Si→Al substitution at the CoSi2(110)/Si(110) junction interface, incorporated dose: 0.8x10^14 at/cm2 by r2SCAN (remark: the contact is strongly strained; the reference site may not be converged; an idealized interface; this method failed its lab check) -> segregation energy from bulk Si -1.22 eV, energy of segregation to the interface from within CoSi2 -0.34 eV
B_Si at the SiO2/Si(001) interface, interface model with a dimer, incorporated dose: 1.69x10^14 at/cm2 by HSE06 (remark: an idealized interface; this method failed its lab check) -> segregation energy from bulk Si -0.18 eV
(010)-oriented NiGe contact on (001)-oriented germanium, with tellurium substituted for germanium at the interface, incorporated dose: 0.78x10^14 at/cm2 by r2SCAN (remark: an idealized interface; this method failed its lab check) -> segregation energy from bulk Ge -1.43 eV, energy of segregation to the interface from within NiGe -0.56 eV
Ga substituting for Si at the CoSi2(001)/Si(001) interface with a half monolayer of Co, incorporated dose: 1.69x10^14 at/cm2 by HSE06 (remark: the contact is strongly strained; an idealized interface; the same calculation in r2SCAN failed its lab check) -> segregation energy from bulk Si -0.88 eV, energy of segregation to the interface from within CoSi2 -0.53 eV, ΔE for impurity transfer (bulk Si → bulk CoSi2) -0.35 eV
Pb substituting for Ge or Si at the interface of Ge grown on Si0.25Ge0.75(001), incorporated dose: 1.59x10^14 at/cm2 by r2SCAN (remark: the alloy is an ordered stand-in) -> energy of segregation to the interface from within Si0.25Ge0.75 -0.03 eV, segregation energy from bulk Ge -0.01 eV, partitioning energy (bulk Ge minus bulk Si0.25Ge0.75) -0.02 eV, band offset shift (Ge − Si0.25Ge0.75) 0.00 eV
Mo substituting for Ni at the NiGe(001)/Ge(001) interface, incorporated dose: 1.03x10^14 at/cm2 by HSE06 (remark: the contact is strongly strained; an idealized interface; the same calculation in r2SCAN failed its lab check) -> energy of segregation to the interface from within NiGe -0.74 eV
interstitial Cu at the sevenfold CoSi2(001)/Si(001) interface, incorporated dose: 1.69x10^14 at/cm2 by r2SCAN (remark: another sort of site lies lower; the contact is strongly strained; a lone dopant may differ; an idealized interface; this method failed its lab check) -> segregation energy from bulk Si -1.83 eV, energy of segregation to the interface from within CoSi2 -1.28 eV, ΔE for impurity transfer (bulk Si → bulk CoSi2) -0.54 eV
substitutional Bi impurity (Ge or Si site) at the SiO2/Si0.75Ge0.25(001) interface, incorporated dose: 0.83x10^14 at/cm2 by r2SCAN (remark: the reference site may not be converged; an idealized interface; this method failed its lab check) -> energy of segregation to the interface from within Si0.75Ge0.25 0.03 eV
H interstitial at the interface between Ti3SiC2(0001) and 4H-SiC(0001), incorporated dose: 3.05x10^14 at/cm2 by r2SCAN (remark: a nearly equal site gives another shift; the reference site may not be converged; an idealized interface; this method failed its lab check on Si and Ge) -> segregation energy E_seg referenced to 4H-SiC bulk (negative = favors interface) -2.41 eV, energy of segregation to the interface from within Ti3SiC2 -0.04 eV, E_seg(from bulk 4H-SiC) − E_seg(from bulk Ti3SiC2) -2.36 eV
substitutional Mg impurity (Ga or In site) at the In0.5Ga0.5As/InP(001) interface, incorporated dose: 0.72x10^14 at/cm2 by r2SCAN -> energy of segregation to the interface from within InP -0.11 eV, energy of segregation to the interface from within In0.5Ga0.5As 0.07 eV
P in place of Si at the interface of β-Si3N4 on Si(111), 1.95×10¹⁴ per cm² by HSE06 (remark: another sort of site lies lower; a nearly equal site gives another shift; an idealized interface; this method failed its lab check) -> segregation energy from bulk Si -0.25 eV, dopant-induced potential step at the Si3N4/Si interface (positive when Si3N4 bands rise relative to Si) 0.06 eV
(010)-oriented ZrSi2 contact on (001)-oriented silicon, with antimony substituted for silicon at the interface, incorporated dose: 0.42x10^14 at/cm2 by r2SCAN (remark: the contact is strongly strained; an idealized interface; this method failed its lab check) -> segregation energy from bulk Si -0.68 eV, energy of segregation to the interface from within ZrSi2 0.31 eV
Sc_Ti at the C49-TiSi2(021)/Si(110) interface, incorporated dose: 1.19x10^14 at/cm2 by HSE06 (remark: the contact is strongly strained; an idealized interface; the same calculation in r2SCAN failed its lab check) -> segregation energy from bulk C49-TiSi2 -0.88 eV
GaP on Si(001) with In incorporated on Si sites at the interface, incorporated dose: 0.84x10^14 at/cm2 by r2SCAN -> segregation energy from bulk Si -0.86 eV
(010)-oriented NiGe contact on (001)-oriented germanium, with tin substituted for germanium at the interface, incorporated dose: 1.55x10^14 at/cm2 by r2SCAN (remark: an idealized interface; this method failed its lab check) -> segregation energy from bulk Ge -0.35 eV, energy of segregation to the interface from within NiGe -0.38 eV, ΔE for impurity transfer (bulk Ge → bulk NiGe) 0.03 eV
interfacial Hf_Ni in NiSi(101)/Si(111), incorporated dose: 1.95x10^14 at/cm2 by HSE06 (remark: another sort of site lies lower; a lone dopant may differ; an idealized interface; the same calculation in r2SCAN failed its lab check) -> energy of segregation to the interface from within NiSi -2.31 eV, change in electron barrier height upon doping 0.11 eV
(0001)-oriented Y3Si5 contact on (111)-oriented silicon, with selenium substituted for silicon at the interface, incorporated dose: 1.3x10^14 at/cm2 by HSE06 (remark: a lone dopant may differ; an idealized interface; the same calculation in r2SCAN failed its lab check) -> segregation energy from bulk Si -1.77 eV, energy of segregation to the interface from within Y3Si5 0.95 eV, ΔE for impurity transfer (bulk Si → bulk Y3Si5) -2.73 eV, change in electron barrier height upon doping -0.05 eV
(110)-oriented WSi2 contact on (111)-oriented silicon, with carbon substituted for silicon at the interface, incorporated dose: 1.95x10^14 at/cm2 by HSE06 (remark: the contact is strongly strained; a lone dopant may differ; an idealized interface; the same calculation in r2SCAN failed its lab check) -> segregation energy from bulk Si -1.07 eV, energy of segregation to the interface from within WSi2 -3.09 eV, ΔE for impurity transfer (bulk Si → bulk WSi2) 2.02 eV
Ge in place of Si at the interface of SiO2 on Si(001), graded model, 0.42×10¹⁴ per cm² by r2SCAN (remark: an idealized interface; this method failed its lab check) -> segregation energy from bulk Si -0.07 eV, dopant-induced potential step at the SiO2/Si interface (positive when SiO2 bands rise relative to Si) -0.01 eV
Al_Ga or Al_In substitutional defect at the TiN(001)/In0.5Ga0.5As(001) interface, incorporated dose: 1.44x10^14 at/cm2 by HSE06 (remark: an idealized interface; the same calculation in r2SCAN failed its lab check on Si and Ge) -> energy of segregation to the interface from within In0.5Ga0.5As -0.09 eV
Mg_Ge or Mg_Si at the Si0.5Ge0.5/Si(110) interface, incorporated dose: 1.19x10^14 at/cm2 by r2SCAN (remark: another sort of site lies lower; the alloy is an ordered stand-in) -> segregation energy from bulk Si -0.46 eV, energy of segregation to the interface from within Si0.5Ge0.5 0.03 eV, ΔE for impurity transfer (bulk Si → bulk Si0.5Ge0.5) -0.49 eV
interfacial Co_Ni in NiSi(101)/Si(111), incorporated dose: 1.95x10^14 at/cm2 by r2SCAN (remark: an idealized interface; this method failed its lab check) -> energy of segregation to the interface from within NiSi -0.15 eV, change in electron barrier height upon doping 0.03 eV
interfacial Zn occupying the Ga site at the Ag(110)/GaAs(110) contact, incorporated dose: 2.2x10^14 at/cm2 by r2SCAN (remark: the reference site may not be converged; an idealized interface; this method failed its lab check on Si and Ge) -> energy of segregation to the interface from within GaAs -0.66 eV
Si in place of Ge at the interface of NiGe(101) on Ge(111), 1.79×10¹⁴ per cm² by HSE06 (remark: an idealized interface; the same calculation in r2SCAN failed its lab check) -> segregation energy from bulk Ge -0.25 eV, energy of segregation to the interface from within NiGe 0.07 eV, ΔE for impurity transfer (bulk Ge → bulk NiGe) -0.31 eV